First-principles data

## As2CoRh (space group Pmn21, #31)
r2SCAN results
bulk modulus B_0: 166 GPa